We ran rev-vdW-DF2 on a two-dimensional structure of r-BN (2-layer stack) and found that its energy of cleavage is 0.38 J m⁻².